Calculated properties

C8H6O2 (P21/c)
functional: r2SCAN+rVV10 shifted to the HSE06 gap
RI (long-wavelength limit): 1.82
electronic dielectric constant: 3.30
n at 589 nm: 1.87
zero-frequency electronic birefringence Δn(0): 0.405
birefringence at 589 nm: 0.462
Abbe number (νd): 19

triclinic C22H18CdN8O8 (P-1, #2)
functional: r2SCAN+rVV10 shifted to the HSE06 gap
RI (long-wavelength limit): 1.83
electronic dielectric constant: 3.34
n at 589 nm: 1.89
zero-frequency electronic birefringence Δn(0): 0.392
birefringence at 589 nm: 0.462
Abbe number (νd): 18

monoclinic Ag3 F6 I2 Nb1 (C2/m, #12)
functional: r2SCAN shifted to the HSE06 gap
RI (long-wavelength limit): 1.90
electronic dielectric constant: 3.61
n at 589 nm: 1.96
zero-frequency electronic birefringence Δn(0): 0.115
birefringence at 589 nm: 0.127
Abbe number (νd): 22

tetragonal As1 Cd1 F1 Sr1 (P4/nmm, #129)
functional: r2SCAN shifted to the HSE06 gap
RI (long-wavelength limit): 2.78
electronic dielectric constant: 7.73
n at 589 nm: 3.19
zero-frequency electronic birefringence Δn(0): 0.178
birefringence at 589 nm: 0.354
direct absorption edge (α = 1 μm⁻¹): 1.66 eV

rhombohedral Ba2LaBiO6 (barium lanthanum bismuth oxide) (R-3, #148)
functional: r2SCAN shifted to the HSE06 gap
RI (long-wavelength limit): 2.03
electronic dielectric constant: 4.14
n at 589 nm: 2.09
zero-frequency electronic birefringence Δn(0): 0.030
birefringence at 589 nm: 0.033
Abbe number (νd): 24

Bi2S3 (C2/m)
functional: r2SCAN shifted to the HSE06 gap + SOC
RI (long-wavelength limit): 3.51
electronic dielectric constant: 12.3
n at 589 nm: 4.25
zero-frequency electronic birefringence Δn(0): 0.366
birefringence at 589 nm: 0.845
direct absorption edge (α = 1 μm⁻¹): 1.35 eV
lab value: Bi2S3 (orthorhombic, Pnma): electronic permittivity 10.9

CrUSe4 (P2/m)
functional: r2SCAN+rVV10 shifted to the HSE06 gap
RI (long-wavelength limit): 2.98
electronic dielectric constant: 8.90
n at 589 nm: 3.63
zero-frequency electronic birefringence Δn(0): 0.535
birefringence at 589 nm: 1.013
direct absorption edge (α = 1 μm⁻¹): 1.81 eV

monoclinic FrK5Br6 (francium potassium bromide) (C2/m, #12)
functional: r2SCAN+rVV10 shifted to the HSE06 gap
RI (long-wavelength limit): 1.62
electronic dielectric constant: 2.63
n at 589 nm: 1.65
zero-frequency electronic birefringence Δn(0): 0.001
birefringence at 589 nm: 0.001
Abbe number (νd): 38